First-principles data

* MgZn5S3Se3 (space group P3m1): hybrid DFT (HSE06) theoretical Eg^dir 2.620 eV
* ordered Hg₀.₂₅Cd₀.₂₅Zn₀.₅Se (space group Pmm2): DFT (r2SCAN) lowest optical phonon frequency at Γ (imaginary shown as negative) 20.38 cm-1, average lattice thermal conductivity at room temperature 1.464 W/(m·K), mean phonon thermal conductivity κph at room temperature, excluding phonon-isotope scattering 1.489 W/(m·K)
* AlSc₄InN₆ (space group P3m1): DFT (r2SCAN) theoretical energy band gap 0.83 eV
* LuInF₄ (space group C2/c): hybrid DFT (HSE06) mean atomic volume 19.1 A^3/atom
* TiAl₄ (space group I4/m): PBEsol+DMFT highest long-lived on-site d-electron moment in the paramagnetic (PM) phase 0.230 μB, instantaneous d-shell moment (maximum over sites) 1.679 μB, QP mass enhancement 1.121
* LaNiAs (space group P63/mmc): OFR2 formation energy from the elements -1.16 eV atom⁻¹
* ordered FrAuSe₀.₇₅S₀.₂₅ (space group Imm2), at 3 GPa: PET-MAD-S 1.6 (machine-learned potential) mean atomic volume 32.3 A^3/atom
* LaRu2SiAs (space group I4mm), -0.5% biaxial strain in the (001) plane: HISS density of states N(E) averaged over approximately EF ± 0.2 eV 0.314 states/eV per atom, strain energy Es 0.997 meV per atom, ⟨σ∥⟩ (tension positive) -1.770 GPa
* Ba₃Au₂Hg₂As₄ (space group P3̄m1): hybrid DFT (HSE06) G_VRH 27.55 GPa, Young's modulus (Voigt–Reuss–Hill average) 70.27 GPa, C11 114.1 GPa, C12 37.09 GPa, C13 25.89 GPa, C33 75.88 GPa
* MoCo₄Al₃ (space group P4/mmm): DFT (PBEsol) mean atomic volume 11.9 A^3/atom
* SnCl3 (space group C2/m), at 8 GPa: r2SCAN+D3(BJ) (remark: doubtful: the cells may differ in a second way, such as a distortion that only some of them made, so their differences needn't come from the stated change) theoretical energy band gap 2.00 eV
* ZnHfS₂O (space group Cc): DFT (r2SCAN) total (electronic + ionic) dielectric constant 30.5
* K2TeCl4 (space group I4/mmm): SevenNet-l3i5 (machine-learned potential) formation energy from the elements -1.36 eV atom⁻¹
* CuNbO₃ (space group C2/m), -3% equibiaxial strain in (100): DFT (PBEsol) strain energy Es 6.099 meV per atom, ⟨σ∥⟩ (tension positive) -2.387 GPa
* Ba₂ScO₃F (space group P4/nmm): SevenNet-l3i5 (machine-learned potential) lowest optical phonon frequency at Γ (imaginary shown as negative) 43.14 cm-1
* Ag2Ga2GeO6 (space group C2/m), at 9 GPa: hybrid DFT (HSE06) lowest optical phonon frequency at Γ (imaginary shown as negative) 39.68 cm-1
* RaAgSF (space group P4/nmm): SCAN harmonic mean of the directional hole effective masses 0.804 m_0
* RhPt₂Zn (space group Cmmm), under biaxial strain of -4.5% in the (001) plane, other dimensions fixed: DFT-LDA theoretical energy band gap 0.00 eV
* MgCd₂Se₂Te (space group Imm2): DFT-LDA mean atomic volume 28.9 A^3/atom
* Sc₂ZrN₂ (space group Immm): hybrid DFT (HSE06) mean atomic volume 14.1 A^3/atom
* ordered Ti₃Mo₁.₅W₀.₅Al (space group I4mm): r2SCAN+SOC mean atomic volume 16.0 A^3/atom
* ordered Si₀.₅Ge₀.₁₂₅Sn₀.₃₇₅ (space group P4̄3m): BLYP (remark: without LO-TO splitting) highest Γ-point phonon frequency 329 cm-1
* Rb₂HOBr (space group P2₁/m), uniaxial strain ∥ [001]: +1%, transverse dimensions constant: DFT (r2SCAN) average nearest-neighbor distance 2.145 Å, shortest Br–neighbor distance in the first coordination shell 3.188 Å, maximum distance from Br to its first-shell neighbors 3.934 Å
* Ga₂S₂Se (space group Cc), -3% equibiaxial strain in (001): DFT (PBEsol) mean atomic volume 21.5 A^3/atom